First-principles data

When ZrAuCu3Ni in R3m is calculated with SevenNet-0 (machine-learned potential), the V/N is 14.0 Å^3/atom.
When the neutral S_i defect in Pb6S2Se3Te in P-3m1, no. 164 (36-atom cell, from the pure elements) is calculated with r2SCAN+SOC (remark: doubtful: it includes the strain energy of another functional's geometry), the defect formation energy is 1.33 eV.
We ran HSEsol on the (010) surface of Sc6GeTe5 in C2/m (6.1 Å film) and found that its computed band gap Eg is 0.00 eV.
We ran HSE06 on Mg3Cd3S2Se4 in Cm, no. 8 and found that its computed widest gap in the density of states around EF is 2.607 eV and its computed energy separation between the highest filled and lowest empty states is 2.607 eV.